1. C12As4N12BrF31 in P1, (012) surface: r²SCAN+rVV10 surface energy 0.10 J/m2